InGa4AlN6 [P3m1], uniaxial strain ε = -3% along [0001] | GGA-PBEsol | volume: 11.7 Å³/atom